Computed values

## gallium–bismuth neutral-atom pair in isolation, lowest state identified, atoms colliding head-on, vs. initial relative kinetic energy
scalar-relativistic LDA results
remark: not checked against measurements
minimum approach distance at an energy of 300 eV: 0.928 Å
minimum approach distance at an energy of 1000 eV: 0.688 Å
minimum approach distance at an energy of 3000 eV: 0.505 Å

## lithium–iron neutral-atom pair in isolation, lowest state identified, atoms colliding head-on, vs. initial relative kinetic energy
scalar-relativistic CCSD(T) results
remark: not checked against measurements
minimum approach distance at an energy of 1000 eV: 0.2592 Å
minimum approach distance at an energy of 3000 eV: 0.1491 Å

## krypton–zirconium neutral-atom pair in isolation, lowest state identified, atoms colliding head-on, vs. initial relative kinetic energy
scalar-relativistic ωB97M-V results
remark: not checked against measurements
minimum approach distance at an energy of 1 eV: 2.420 Å
minimum approach distance at an energy of 3 eV: 2.126 Å
minimum approach distance at an energy of 10 eV: 1.804 Å
minimum approach distance at an energy of 30 eV: 1.500 Å
minimum approach distance at an energy of 100 eV: 1.178 Å
minimum approach distance at an energy of 300 eV: 0.895 Å

## rubidium–xenon neutral-atom pair in isolation, lowest state identified, atoms colliding head-on, vs. initial relative kinetic energy
scalar-relativistic ωB97M-V results
remark: not checked against measurements
minimum approach distance at an energy of 1000 eV: 0.702 Å
minimum approach distance at an energy of 3000 eV: 0.4921 Å